crystal & theory & remark & result \\
\hline
tetragonal Ti5Te4(110)/cubic VN(100) & r²SCAN+rVV10 & - & separation work 1.15 J m⁻²; closest atomic contact across the interface 2.02 Å; contact potential difference V_CPD -0.05 eV \\
RhSi(001) covered by AgMg(110) & r²SCAN+rVV10 & - & ideal work of separation (W_sep) 2.28 J m⁻²; metal–substrate work of adhesion Wa (not exceeding 2σ_metal) 2.18 J m⁻²; contact angle (CA) 0 deg; film–substrate separation 2.11 Å \\
hexagonal Ti2AlC(0001)/orthorhombic MoO3(100) & r²SCAN+rVV10 & this method failed a lab check: work of separation & separation work 4.98 J m⁻² \\
hexagonal MoP(10-11)/TiO2(100) (P4_2/mnm) & r²SCAN+rVV10 & this method failed a lab check: work of separation & separation work 1.28 J m⁻² \\
L12 VRh3(100)/B1 MgO(100) & r²SCAN+rVV10 & this method failed a lab check: work of separation & separation work 1.12 J m⁻² \\
Pbcn FeAl3Si2(100) on Fm-3m NbN(100) & r²SCAN+rVV10 & - & separation work 1.83 J m⁻²; closest atomic contact across the interface 1.92 Å; contact potential difference V_CPD 1.62 eV \\
tetragonal SnO2(100)/t-ZrO2(001) & r²SCAN+rVV10 & - & separation work 1.94 J m⁻²; closest atomic contact across the interface 2.00 Å; interface dipole barrier 0.67 eV \\
Cmc21 Cs2Se3(010) on P-4m2 InGaP2(001) [zincblende (100)] & r²SCAN+rVV10 & - & separation work 0.51 J m⁻²; closest atomic contact across the interface 2.52 Å; interface dipole barrier -3.12 eV \\
Cu3Au-type VIr3(111)/trigonal PtS2(0001) & r²SCAN+rVV10 & this method failed a lab check: work of separation & separation work 1.93 J m⁻² \\
cubic GaP(100)/tetragonal Sr2ZnN2(001) & r²SCAN+rVV10 & - & separation work 1.56 J m⁻²; closest atomic contact across the interface 1.91 Å; interface dipole barrier 3.05 eV \\
tetragonal NbRu(101)/tetragonal Cu2HgSiTe4(001) & r²SCAN+rVV10 & this method failed a lab check: work of separation & separation work 2.20 J m⁻² \\
Y2O3(110) covered by RuAl(110) & r²SCAN+rVV10 & this method failed a lab check: a work of adhesion's change between two substrates & ideal work of separation (W_sep) 1.36 J m⁻²; metal–substrate work of adhesion Wa (not exceeding 2σ_metal) 1.36 J m⁻²; contact angle (CA) 120 deg \\
cubic BAs(110)/orthorhombic SrSnO3(001) & r²SCAN+rVV10 & - & separation work 2.61 J m⁻²; closest atomic contact across the interface 1.41 Å; interface dipole barrier 1.08 eV \\
P63/mmc MnBi(10-10) on Pnma Sr3SiO(100) & r²SCAN+rVV10 & this method failed a lab check: work of separation & separation work 0.86 J m⁻² \\
β-gallia-structured Ga2O3(010) covered by Al(111) & r²SCAN+rVV10 & this method failed its lab check & ideal work of separation (W_sep) 2.08 J m⁻²; metal–substrate work of adhesion Wa (not exceeding 2σ_metal) 2.06 J m⁻²; contact angle (CA) 0 deg \\
cubic La(111)/monoclinic Ba3P14(010) & r²SCAN+rVV10 & this method failed a lab check: work of separation & separation work 2.80 J m⁻² \\
cubic VN(100)/orthorhombic CoB(110) & r²SCAN+rVV10 & - & separation work 2.91 J m⁻²; closest atomic contact across the interface 1.45 Å; contact potential difference V_CPD -1.65 eV \\
bilayer TaOsTe4 & r²SCAN+rVV10 & this method failed a lab check: work of separation & interfacial work of separation 0.361 J m⁻² \\
orthorhombic ScAlN2(110) [wurtzite (10-10)]/cubic GaP(110) & r²SCAN+rVV10 & - & separation work 1.25 J m⁻²; closest atomic contact across the interface 1.75 Å; interface dipole barrier -2.11 eV \\
Os(0001) on ZnF2(110) (rutile structure) & r²SCAN+rVV10 & this method failed a lab check: a work of adhesion's change between two substrates & ideal work of separation (W_sep) 0.85 J m⁻²; metal–substrate work of adhesion Wa (not exceeding 2σ_metal) 0.85 J m⁻²; contact angle (CA) 140 deg \\
HfN(110) covered by Co(0001) & r²SCAN+rVV10 & - & ideal work of separation (W_sep) 3.67 J m⁻²; metal–substrate work of adhesion Wa (not exceeding 2σ_metal) 3.67 J m⁻²; contact angle (CA) 64 deg; film–substrate separation 2.14 Å \\
W(110) on WSi2(110) (molybdenum disilicide structure) & r²SCAN+rVV10 & - & ideal work of separation (W_sep) 5.28 J m⁻²; metal–substrate work of adhesion Wa (not exceeding 2σ_metal) 5.28 J m⁻²; contact angle (CA) 70 deg; film–substrate separation 2.26 Å \\
Pnnm Zr2Se(010) on I4/mcm KN3(100) & r²SCAN+rVV10 & this method failed a lab check: work of separation & separation work 1.49 J m⁻² \\
I-4 ZnAl2Te4(100) on F-43m TiNiSn(100) & r²SCAN+rVV10 & - & separation work 1.18 J m⁻²; closest atomic contact across the interface 2.45 Å; interface dipole barrier 1.00 eV \\
B2 ThTe(110)/orthorhombic YF3(010) & r²SCAN+rVV10 & this method failed a lab check: work of separation & separation work 0.50 J m⁻² \\
NaCl-type InTe(110)/monoclinic Cu2GeSe3(010) & r²SCAN+rVV10 & this method failed a lab check: work of separation & separation work 0.60 J m⁻² \\
B2 NdCd(100)/rhombohedral MgCO3(10-14) & r²SCAN+rVV10 & this method failed a lab check: work of separation & separation work 0.88 J m⁻² \\
cubic TiW(100) [bcc (100)]/tetragonal CoGa3(100) & r²SCAN+rVV10 & - & separation work 3.90 J m⁻²; closest atomic contact across the interface 2.34 Å; contact potential difference V_CPD 0.13 eV \\
TaN-terminated ε-TaN-structured TaN(11−21) covered by Fe(110) & r²SCAN+rVV10 & - & ideal work of separation (W_sep) 3.51 J m⁻²; metal–substrate work of adhesion Wa (not exceeding 2σ_metal) 3.51 J m⁻²; contact angle (CA) 76 deg; film–substrate separation 1.99 Å \\
orthorhombic Ba3P4(010)/chalcopyrite CuInTe2(103) & r²SCAN+rVV10 & - & separation work 0.88 J m⁻²; closest atomic contact across the interface 2.22 Å; interface dipole barrier -1.87 eV \\
Pnma PdGe(111) on I4/mmm MoSi2(001) & r²SCAN+rVV10 & - & separation work 2.66 J m⁻²; closest atomic contact across the interface 2.26 Å; contact potential difference V_CPD -0.05 eV \\
tetragonal AlInAs2(001) [zincblende (100)]/tetragonal BiOF(001) & r²SCAN+rVV10 & - & separation work 0.46 J m⁻²; closest atomic contact across the interface 2.36 Å; interface dipole barrier 0.76 eV \\